We ran r2SCAN on HSE06 geometries on Mg on B's site next to N on B's site in h-BN [P63/mmc] (at the measured lattice, charge 0, spin 1/2, about C1 symmetry, nucleus: B with 3 N at 1.43 to 1.47 Å, 2.45 Å from the atom with the most spin) (remark: in a test radical the isotropic part was over 25% off the all-electron value) and found that its a_iso(¹¹B) is -3.45 MHz and its axial part b of the boron-11 hyperfine tensor (where A∥ = a + 2b) is 0.67 MHz.